Within r2SCAN ΔSCF on HSE06 geometries, a C atom (bonded to 1 C at 1.29 Å and 3 Si at 1.95 to 2.04 Å; bonded to the added C; 3.4 Å into the 4H-SiC from the interface at the C face (000-1) of 4H-SiC) at interstitial C (charge +2; 2.3 Å into the 4H-SiC from the interface at the C face (000-1) of 4H-SiC) in a stack of SiO₂ on polar 4H-SiC surfaces (remark: atoms' shifts narrowly missed their lab check; one small model of the interface; a final state kept from drawing electrons into an empty level) is found to have a C 1s binding energy shift with respect to the average in the interior of defect-free 4H-SiC of 2.96 eV.
Within PBEsol ΔSCF on r2SCAN+rVV10 geometries, a C atom (in C4H11NSi; bonded to 3 H and C; C-C 1.51 Å) of reacted SiH3(NEt2) (split into C4H11NSi (on Al and Ru) and 2 × H (on Ru)) on bare RuAl(110) (coverage 1.00 per nm²) (remark: not checked against measurements; other products may be lower) is found to have a core-level C 1s binding-energy shift (relative to C bonded to 3 H and C in gaseous SiH3(NEt2), after adding the adsorbate-free surface's work function) of -1.19 eV.
A C atom (in C8H18N2W; bonded to N and 3 C; one of 2 alike) of the adsorbed product of the step O-H* + O-W(NtBu)2(NMe2)* → (O)2W(NtBu)2* + HNMe2 (earlier: W(NtBu)2(NMe2)2 binds at O-H and loses NMe2 as HNMe2) on a-SiO₂ functionalized with OH at 4.1 groups/nm² (adsorbate coverage of 0.69 per nm²) was studied in HSE06 ΔSCF on r2SCAN+rVV10 geometries (remark: not checked against measurements; one small patch, and a learned potential made the glass; the surface is metastable, as it has a lower form; the product may have lower forms), where its core-level C 1s binding-energy shift (relative to C bonded to N and 3 C in gaseous W(NtBu)2(NMe2)2) equals 0.04 eV.
A C atom (in C3H8HfN; bonded to 3 H and C) of the adsorbed product of the step O-H* + (O)2Hf(NEtMe)2* → (O)3Hf(NEtMe)* + HNEtMe (earlier: Hf(NEtMe)4 binds at O-H and loses NEtMe as HNEtMe, then the grafted group loses NEtMe as HNEtMe to another O-H) on hydroxylated alpha-phase Al₂O₃ (0001) with 15.3 × 10¹⁴ bridging OH groups per cm² (adsorbate coverage of 0.73 per nm²) was studied in HSE06 ΔSCF on r2SCAN+rVV10 geometries (remark: not checked against measurements; the product may have lower forms), where its BE(C 1s) − BE(C 1s of C bonded to 3 H and one C in Hf(NEtMe)4 gas) equals -1.00 eV.
A C atom (bonded to 3 H and C; one of 3 alike) of intact adsorbed tBuNH2 on bare Si(100) slab with p(2×2) dimer buckling (adsorbate coverage of 0.85 per nm²) was studied in PBEsol ΔSCF on r2SCAN+rVV10 geometries (remark: not checked against measurements), where its core-level C 1s binding-energy shift (relative to C bonded to 3 H and C in gaseous tBuNH2) equals -0.19 eV.
Within r2SCAN ΔSCF on r2SCAN+rVV10 geometries, a C atom (in C4H10AlO; bonded to 3 H and C; one of 2 alike) of reacted AlMe2(OiPr) (split into C4H10AlO (on Co and Si) and CH3 (on Si)) on Si-terminated bare CoSi₂(111) surface (outermost trilayer Si-Co-Si) (adsorbate coverage of 0.91 per nm²) (remark: not checked against measurements; other products may be lower; the hole is probably overscreened in this small cell) is found to have a core-level C 1s binding-energy shift (relative to C bonded to 3 H and C in gaseous AlMe2(OiPr), after adding the adsorbate-free surface's work function) of 0.16 eV and a final-state (screening) part of the C 1s shift (relative to C bonded to 3 H and C in gaseous AlMe2(OiPr), after adding the adsorbate-free surface's work function) of -1.54 eV.
Within r2SCAN ΔSCF on r2SCAN+rVV10 geometries, a C atom (in CO; bonded to O, and to 3 Mo of the surface) of the adsorbed product of the step Mo(CO)6 → Mo(CO)5* + CO* on uncovered (110) face of molybdenum (adsorbate coverage of 0.89 per nm²) (remark: not checked against measurements; the product may have lower forms) is found to have a C 1s core-level shift (work function of the adsorbate-free surface added) with respect to C bound to O and Mo in gaseous molybdenum hexacarbonyl of -4.28 eV, an initial-state part of the C 1s shift (relative to C bonded to O and Mo in gaseous hexacarbonylmolybdenum, after adding the adsorbate-free surface's work function) of -0.83 eV and a final-state (screening) part of the C 1s shift (relative to C bonded to O and Mo in gaseous hexacarbonylmolybdenum, after adding the adsorbate-free surface's work function) of -3.45 eV.
A C atom (bonded to 3 H and C) of intact adsorbed SiMe3(OEt) on a-HfO₂ functionalized with OH at 6.7 groups/nm² (adsorbate coverage of 0.84 per nm²) was studied in HSE06 ΔSCF on r2SCAN+rVV10 geometries (remark: not checked against measurements; one small patch, and a learned potential made the glass), where its core-level C 1s binding-energy shift (relative to C bonded to 3 H and C in gaseous SiMe3(OEt)) equals -0.74 eV.
Within RPBE ΔSCF on r2SCAN+rVV10 geometries, a C atom (bonded to H and 2 O) of intact adsorbed HCOOH on uncovered (0001) face of ruthenium (adsorbate coverage of 0.99 per nm²) (remark: not checked against measurements; at best metastable, as a reacted form is lower) is found to have a C 1s binding energy shift vs. gaseous HCOOH (reference C bonded to H and 2 O) after adding the work function of the surface without the adsorbate of -3.35 eV.
A C atom (bonded to H, 2 C and Ru; one of 8 alike) of intact adsorbed RuCp2 on bare (0001) face of beta-Si₃N₄ (adsorbate coverage of 0.67 per nm²) was studied in PBEsol ΔSCF on r2SCAN+rVV10 geometries (remark: not checked against measurements; the surface is metastable, as it has a lower form; partly dissociated, with a bond stretched by over 18%), where its core-level C 1s binding-energy shift (relative to C bonded to H, 2 C and Ru in gaseous RuCp2) equals 1.23 eV.
A C atom (bonded to 2 H, C and Al; C-C 1.53 Å, C-Al 1.96 Å) of intact adsorbed AlEt3 on bare, unpassivated amorphous InGaZnO₄ (adsorbate coverage of 0.86 per nm²) was studied in r2SCAN ΔSCF on r2SCAN+rVV10 geometries (remark: not checked against measurements; one small patch, and a learned potential made the glass; at best metastable, as a reacted form is lower), where its C 1s core-level shift vs. C bonded to 2 H, C and Al in gas-phase Al(C2H5)3 equals -0.22 eV, its initial-state part of the C 1s shift (relative to C bonded to 2 H, C and Al in gaseous AlEt3) equals 0.97 eV and its final-state (screening) part of the C 1s shift (relative to C bonded to 2 H, C and Al in gaseous AlEt3) equals -1.19 eV.
Within PBEsol ΔSCF on r2SCAN+rVV10 geometries, a C atom (bonded to 2 C and O) of intact adsorbed hexafluoroacetylacetone (enol) on TiN(111), with a full layer of O in the places of the next N, and H on one O in three (coverage 1.08 per nm²) (remark: not checked against measurements; an idealized termination; a bond of the surface opens) is found to have a core-level C 1s binding-energy shift (relative to C bonded to O and 2 C in gaseous Hhfac, 1.31, 1.36 and 1.52 Å from its heavy neighbours, after adding the adsorbate-free surface's work function) of -4.63 eV.
Within PBEsol ΔSCF on r2SCAN+rVV10 geometries, a C atom (in C10H9ClHf; bonded to 2 C and Hf, and to 2 W of the surface) of reacted HfCp2Cl2 (split into C10H9ClHf (on W), H (on W) and Cl (on W)) on uncovered (110) face of tungsten (adsorbate coverage of 0.88 per nm²) (remark: not checked against measurements; other products may be lower) is found to have a core-level C 1s binding-energy shift (relative to C bonded to H, 2 C and Hf in gaseous HfCp2Cl2, after adding the adsorbate-free surface's work function) of -1.12 eV.